DFT results

MgHgGeS4(001) (I-4, #82) by r²SCAN → semi-local DFT ionization potential (IP) 7.07 eV, electron affinity Eea calculated with a semilocal XC functional 5.04 eV
GeSi6C7(010) (Cmc2_1, #36) by r²SCAN → semi-local DFT ionization potential (IP) 5.44 eV, electron affinity Eea calculated with a semilocal XC functional 2.92 eV